First-principles data

1. defect chalcopyrite HgGa2S4 (I-4): SCAN heat of formation -0.63 eV/atom
2. beta-iron disilicide: optB86b-vdW longitudinal sound speed cl 8.44 km/s, transverse acoustic velocity 5.09 km/s, TD 723 K [expt.: Debye temperature 630 K (0 K, calorimetric, heat capacity)]
3. iridium(III) sulfide (Pbcn): PBE0 unit-cell parameter a 8.451 angstrom, lattice parameter b 6.001 angstrom, c lattice constant 6.144 angstrom
4. magnesium bromide (P-3m1): BEEF-vdW, with its ensemble's spread heat of formation -1.54 eV/atom [expt.: formation enthalpy -524.3 kJ/mol (hexagonal, 298 K)]